Simulation summary

CaMg$_{3}$O$_{4}$ [#221] by r2SCAN → ion-clamped dielectric constant 3.25, frequency of the lowest Γ-point optical mode 214 cm-1, highest phonon frequency at Γ with the non-analytical term correction 711 cm-1
ordered Cd$_{0.75}$Zn$_{0.25}$Se [#215] by r2SCAN → net spin moment 0.00 μB per atom
LuZrCdTl5 [P4/mmm] by r2SCAN → ρ$_{calc}$ 11.94 g/cm^3, formation energy ΔE$_{cp}$ relative to the most competing phases 40 meV/atom, cohesion energy 2.79 eV/atom, N(E$_{F}$) 0.39 per eV per atom
SrB$_{2}$O$_{4}$ (strontium metaborate) [#14] by G0W0 from r2SCAN (with r2SCAN's spin-orbit coupling added) → calculated minimum direct band gap (G0W0+SOC) 9.50 eV, calculated direct QP gap minus fundamental QP gap (G_0W_0, SOC included) 0.00 eV
O$_{3}$TiTl$_{2}$ [#62] by r2SCAN+U → B$_{0}$ 25 GPa
sulvanite-type copper tantalum telluride, temperature: 600, bands: hse06, carriers: holes, doping: 19 by strained cells' stresses (r2SCAN) → longitudinal elastic constant supplied to AMSET 65 GPa
AlCsO$_{4}$Ti(110) slab [#216] by r2SCAN → ionisation energy 5.81 eV
MgPd$_{2}$Tl [#225] by r2SCAN → ρ$_{calc}$ 10.67 g/cm^3, formation energy ΔE$_{cp}$ relative to the most competing phases 28 meV/atom, cohesion energy 3.45 eV/atom, N(E$_{F}$) 0.36 per eV per atom